{"formula": "free-standing Hf₀.₅Zr₀.₅O₂ slab (parent phase: antipolar orthorhombic Pbca, orientation: (001), cation layers: 4)", "case": "clean slab, Hf and Zr on alternating planes, indexed to a 10.0 × 5.2 × 5.1 Å bulk cell", "xc": "one-shot HSE06 on r2SCAN+rVV10 orbitals and geometries", "remark": "not checked against measurements; it may have no barrier to the lower form; only metastable", "specific surface energy (mean of both faces) [J/m^2]": 1.73, "energy above the bulk monoclinic (P21/c) polymorph [meV per cation]": 761.7}